At the WC level, AuK3Si3Ge (Pmn2_1, orthorhombic) (remark: doubtful: it includes the strain energy of another functional's geometry) shows a formation energy referenced to the Pmmn phases of K3AuGe4 and K3AuSi4 of 4.032 meV/atom. At the WC level, ordered K3AuSi2.5Ge1.5 (Pm, monoclinic) (remark: doubtful: it includes the strain energy of another functional's geometry) shows a formation energy referenced to the Pmmn phases of K3AuGe4 and K3AuSi4 of 5.983 meV/atom.